With r2SCAN+rVV10, we obtain for a full inhibitor layer of pyridine (bound by pyridine → C5H4N* + ½ H2) on bare W(110) (1.48 nm² cell, 4.7 molecules per nm²) an average N-W bond length to the surface of 2.21 Å, an average C-W bond length to the surface of 2.31 Å, a mean charge of a molecule's largest adsorbed fragment from Bader analysis of -0.88 e and a change in cell dipole moment relative to the uninhibited surface, positive with the positive end outward of 1.81 e Å.